Computed values

- In3As2Sb (space group P1), +1.5% biaxial strain in the (010) plane: DFT (r2SCAN) longest In–neighbour distance in the first coordination sphere 2.849 Å, (010) out-of-plane strain -0.961 %
- CuAu-ordered GaAlN2: HSE06@PBE computed bandgap 3.95 eV
- trigonal Pb3Si3C4Ge2 (space group P3m1, trigonal): rev-vdW-DF2 V/N 17.8 Å³ per atom
- rhombohedral ScInBi2O6 (space group R3, rhombohedral): DFT (LDA) me* 0.77 m₀